Computed values

When initially clean amorphous HfO₂ after adsorption of 5.0 HBr/nm² (1.20 nm² slab cell) is calculated with rev-vdW-DF2//r2SCAN+rVV10 (remark: a rebuilt layer, which a real surface needn't reach; one patch of a glass that a learned potential made), the vacuum level shift relative to the unmodified surface, referenced to the electrostatic potential deep in the slab is 0.77 eV.
We ran PBE0-D3(BJ)//ωB97X-D3(BJ) on the reaction RuF(NH₂)(g) + e⁻ → RuF(g) + NH₂⁺(g) + 2e⁻ (remark: not checked against measurements) and found that its thermochemical threshold at 0 K is 14.46 eV.
We ran harmonic transition-state theory on optB88-vdW//rev-vdW-DF2 on the surface dissociation step H₂O₂(ad) → 2 OH(ad) on tungsten(110) (remark: the same calculation in rev-vdW-DF2 missed its lab check on barriers; no saddle, as the path falls straight to the products; a reactant or product has no intact minimum) and found that its log10 of the reverse rate constant in s⁻¹ at 300 °C, per site at unit coverages is -17.8.
When the reaction MoO2(acac)2* → MoO2(CH3C(O)CC(CH3)O)(acac)* + H* on Mo(110) precovered with 9.1 H per nm² (1.75 nm² cell, acac: acetylacetonate) is calculated with r2SCAN+rVV10//rev-vdW-DF2 (remark: the same calculation in rev-vdW-DF2 missed its lab check on clean surfaces' barriers), the barrier height from the adsorbed reactant to the transition state is 0.59 eV, the saddle-point energy with respect to the gaseous reactant is -5.65 eV and the ΔE_a,app (covered − clean), with gas-phase reference states is 0.34 eV.
We ran ωB97M-V/SMD//B3LYP-D4 on the 1st TS for Ga-O cleavage with H₂PO₄⁻(aq) as the etching species and the Ga(OH)₂(H₂O)-OGa(OH)₂(H₂O) cluster standing in for Ga₂O₃ (3 further explicit waters, etchant at 1 mol/L, a path on which the metal first binds the new group; at this point: Ga-O forms) and found that its bond order (Wiberg) of the Ga–O linkage to the departing fragment is 0.51, its IAO atomic charge at the Ga centre is 1.37 e, its IAO charge on the leaving O is -0.82 e and its Ga-O Wiberg bond order (forming bond) is 0.13.
We ran r2SCAN-D4/SMD//B3LYP-D4 with no outer waters on the aqueous half-reaction [MoOF4(HF)] + H⁺ + e⁻ ⇌ [MoF5(H2O)] (remark: the same calculation in ωB97M-V/SMD missed its lab check; the method's mean absolute error on like measurements is 0.26 V) and found that its E° vs SHE is 0.07 V.
When CaCd₂ (P6₃/mmc) (DFT-r2SCAN optimised crystal structure) is calculated with PBEsol, the product of bulk resistivity and electron mean free path for current along a, with constant mean free path is 17.5 ×10⁻¹⁶ Ω m², the resistivity–mean free path product for transport along c, constant-λ approximation is 15.9 ×10⁻¹⁶ Ω m² and the resistivity times electron mean free path (same λ for all states, from the directional mean of the conductivity) is 16.9 ×10⁻¹⁶ Ω m².
We ran r2SCAN on B-alloyed AlN in the layered hexagonal phase (layers held flat, 25% B on cation sites, ordered in full columns along c) (Al₃₆B₁₂N₄₈ cell at its equilibrium lattice parameters) (remark: not checked against measurements) and found that its a-axis lattice constant is 3.195 Å and its cell parameter c is 4.095 Å.
When an unsupported (2̄01) thin film of β-phase (C2/m) Ga₂O₃ with a thickness of 6 cation layers (indexed using lattice parameters 12.2, 3.0 and 5.8 Å, 2×1 simulation cell, 2 H₂O per 45 Å² added to each of the two surfaces) is calculated with r2SCAN+rVV10 (remark: not checked against measurements; sensitive to the arrangement of H; the k-mesh can miss a band edge), the electron affinity from the bulk CBM, averaged over both surfaces is 5.06 eV.
When an arsenic atom occupying a zinc lattice site in wurtzite ZnO (charge +2, spin 1/2, about C3v symmetry, nucleus: O with 1 As at 1.86 Å and 3 Zn at 2.09 to 2.14 Å, 1.86 Å from the atom with the most spin, mean of 3 alike) is calculated with DD-PBE0 on HSE06 geometries (remark: this charge is never the stable one), the ¹⁷O A_iso is -167 MHz, the oxygen-17 anisotropic hyperfine constant b, defined by A∥ = a + 2b is -27.6 MHz, the C_Q(¹⁷O) is -5.30 MHz and the atomic spin population (Voronoi partitioning) is 0.169 electrons.
We ran LAK ΔSCF on r2SCAN geometries on an O atom (neighbours In at 2.10 Å (which has 5 O), Zn at 2.12 Å (4 O), In at 2.15 Å (6 O), In at 2.18 Å (5 O); 2.73 Å from the defect) at interstitial H (charge -1; as H on metal; nearest metals Zn at 1.7 Å, Zn at 1.9 Å, In at 2.5 Å, Zn at 2.6 Å and Zn at 2.7 Å) in amorphous In-Zn-O with In:Zn = 1:5 (remark: not checked against measurements; a learned potential made the glass; usually not the lowest form at this charge; without the cell's charged background, about 0.2 eV higher per unit of positive charge) and found that its O 1s core-level binding energy shift relative to the O average in the defect-free film is 0.40 eV.
We ran r2SCAN on Y-substituted GaN in the layered hexagonal phase, kept flat, with Y at 16.7% cation-site occupancy (film constrained in plane to the (0001) net of the wurtzite phase, equibiaxial strain -1%, alloy modeled by one Ga₄₀Y₈N₄₈ SQS) (remark: not checked against measurements) and found that its relative energy with respect to the wurtzite film is 478.5 meV per formula unit.